Computed values

According to transition-state theory on rev-vdW-DF2//r2SCAN+rVV10, the reaction O-H* + SiH3(NSi2H6) → O-SiH3* + disilazane (first ligand exchange) on amorphous SiO2 with 4.1 OH per nm² (1.45 nm² cell) (remark: r2SCAN+rVV10 missed its lab check on barriers; one patch of a glass that a learned potential made) has a log10 of the rate constant of crossing the barrier in s⁻¹ (from the adsorbed state, 300 °C) of 7.4 and a log10 of the rate constant of crossing the barrier in s⁻¹ (from the adsorbed state, 400 °C) of 7.9.

At the transition-state theory on ωB97M-V//r2SCAN+rVV10 with a CCSD(T) cluster correction level, the reaction Si-H* + BCl3 → Si-BCl2* + HCl (ligand exchange on a hydrogen-ended surface) on Si(100)-(2×1), with one H on each dimer atom (1.18 nm² cell) (remark: not checked against measurements) shows a log10 of the rate constant of crossing the barrier in s⁻¹ (from the adsorbed state, 300 °C) of -2.4 and a log10 of the rate constant of crossing the barrier in s⁻¹ (from the adsorbed state, 400 °C) of -0.2.

At the transition-state theory on HSE06-D3(BJ)//r2SCAN+rVV10 level, the reaction H* + H* → H2(g) (recombinative desorption) at neighbouring atoms of two dimers in one row (Ge-H and Ge-H) on otherwise clean Ge(001)-2×1 at ε∥ = −3.0% (surface cell area 2.41 nm²) (remark: r2SCAN+rVV10 missed its lab check on barriers; a state with two lone dangling bonds may have a lower, spin-polarized form; its electronic state is in doubt) shows a log10 of the rate constant of crossing the barrier in s⁻¹ (300 °C) of -2.9, a log10 of the rate constant of crossing the barrier in s⁻¹ (400 °C) of -0.4 and a log10 of the rate constant of crossing the barrier in s⁻¹ (500 °C) of 1.5.

At the transition-state theory on rev-vdW-DF2//r2SCAN+rVV10 level, the reaction H* + H* → H2(g) (recombinative desorption) at the two atoms of one dimer (Si-H and Si-H) on H-covered Si₀.₅Ge₀.₅(001), 2×1 reconstructed (surface cell area 2.46 nm²) (remark: r2SCAN+rVV10 missed its lab check on barriers; one random arrangement of the alloy) shows a log10 of the rate constant of crossing the barrier in s⁻¹ (400 °C) of -4.5, a log10 of the rate constant of crossing the barrier in s⁻¹ (600 °C) of -0.4, a log10 of the rate constant of crossing the barrier in s⁻¹ (800 °C) of 2.2 and a log10 of the rate constant of crossing the barrier in s⁻¹ (1000 °C) of 4.0.

According to transition-state theory on ωB97M-V//r2SCAN+rVV10, the reaction N-Hf(C5H5)(NMe2)2* + N2H4 → N-Hf(C5H5)(NMe2)(NHNH2)* + HNMe2 (co-reactant's ligand exchange; following N-H* + HfCp(NMe2)3 → N-Hf(C5H5)(NMe2)2* + HNMe2; the grafted Hf is bonded to one NH of the surface) on β-phase Si₃N₄(0001) with surface group densities of 6.0 nm⁻² (NH₂) and 6.0 nm⁻² (NH) (surface cell area 1.50 nm²) (remark: r2SCAN+rVV10 missed its lab check on barriers) has a log10 of the rate constant of crossing the barrier in s⁻¹ (from the adsorbed state, 300 °C) of 4.2 and a log10 of the rate constant of crossing the barrier in s⁻¹ (from the adsorbed state, 400 °C) of 5.4.

At the transition-state theory on rev-vdW-DF2//r2SCAN+rVV10 level, the reaction O-H* + (O)2TiCl2* → (O)3TiCl* + HCl (later ligand exchange; following O-H* + TiCl4 → O-TiCl3* + HCl and then O-H* + O-TiCl3* → (O)2TiCl2* + HCl; the grafted Ti is bonded to two O of the surface) on hydroxylated anatase TiO₂(001) with 4.7 terminal OH/nm² (surface cell area 1.28 nm²) (remark: r2SCAN+rVV10 missed its lab check on barriers; may be largely strain) shows a log10 of the rate constant of crossing the barrier in s⁻¹ (100 °C) of -2.5, a log10 of the rate constant of crossing the barrier in s⁻¹ (200 °C) of 0.4, a log10 of the rate constant of crossing the barrier in s⁻¹ (300 °C) of 2.3 and a log10 of the rate constant of crossing the barrier in s⁻¹ (400 °C) of 3.7.